Computed values

Ag8GaAs7Se16 (P-1) by r2SCANh → formation energy -0.1 eV per atom
Ga15SbN16 (111) (Im-3m) by r2SCAN (remark: perhaps lowered by a distortion) → surface energy 0.7 J/m²
Al2Pd3La2 (Cmcm) by r2SCAN → bulk modulus 89 GPa
In2Ti2O7 (C2/m), (111) surface by r2SCAN → surface energy 1.1 J/m²
VNiSi (Pnma) by r2SCAN → largest atomic moment 1.33 μB, magnetisation 0.00 T, size of the spin polarisation at Fermi level 0.00 %, lead of parallel spins over the best other order -40 meV per magnetic atom
Ba3SbBO3 (P63/mmc) by G0W0 with the Bethe-Salpeter equation (from r2SCAN) → calculated optical gap by G0W0 and the Bethe-Salpeter equation 2.48 eV, energy of the lowest direct exciton by G0W0 and the Bethe-Salpeter equation 2.52 eV, calculated binding energy of the exciton that the optical gap counts 0.50 eV
InNi2Tm2 (Cmmm) by r2SCAN → formation energy -0.6 eV per atom
Mo3La2O12 (C2/c) by r2SCAN+U → shear modulus 29 GPa, Young's modulus 74 GPa